DFT results

formula; space group; system; method; remark; result; experiment
monoclinic ordered Ga₀.₃₇₅Al₀.₆₂₅P₀.₆₂₅As₀.₃₇₅; Cm; -; LDA; -; "computed maximum gap around the Fermi energy 1.292 eV; computed ε(lowest unoccupied) − ε(highest occupied) 1.292 eV"; -
monoclinic ordered Sc₀.₈₇₅Al₀.₁₂₅N; P2/m; neutral N monovacancy (site 1 of 4), 32 atoms per supercell; r²SCAN; -; "computed maximum gap around the Fermi energy 0.351 eV; computed ε(lowest unoccupied) − ε(highest occupied) 0.000 eV"; -
ilmenite nickel titanate; R3̄; W-on-Ti substitution, substitution level 1/8; HSE06; "not the ground state; doubtful"; "computed maximum gap around the Fermi energy 2.701 eV; computed ε(lowest unoccupied) − ε(highest occupied) 0.845 eV; total spin moment m_s of the cell 14 μB; maximum atom-resolved spin moment 1.713 μB"; -
trigonal TiPtS₄; P3̄m1; -; r2SCAN+D3(BJ); -; "computed maximum gap around the Fermi energy 0.271 eV; computed ε(lowest unoccupied) − ε(highest occupied) 0.271 eV"; -
monoclinic ordered Mg₀.₅Cd₀.₂₅Zn₀.₂₅Se; Cm; neutral Cd self-interstitial, 32 atoms per supercell; HSE06; -; "computed maximum gap around the Fermi energy 0.985 eV; computed ε(lowest unoccupied) − ε(highest occupied) 0.759 eV"; -
cubic carbon; Fd3̄m; Ga substitutional, substitution level 1/54; HSE06; -; "computed maximum gap around the Fermi energy 3.987 eV; computed ε(lowest unoccupied) − ε(highest occupied) 0.000 eV"; undoped C (diamond, Fd-3m): band gap 5.5 eV (bulk)
orthorhombic CaY₂O₄; Cmcm; Sr-on-Y substitution, substitution level 1/8; HSE06; -; "computed maximum gap around the Fermi energy 3.066 eV; computed ε(lowest unoccupied) − ε(highest occupied) 1.765 eV; total spin moment m_s of the cell 1 μB; maximum atom-resolved spin moment 0.633 μB"; -
tetragonal ordered Ta₀.₅Nb₀.₅O₂; I4₁; -; HSE06; -; "computed maximum gap around the Fermi energy 2.060 eV; computed ε(lowest unoccupied) − ε(highest occupied) 1.262 eV"; -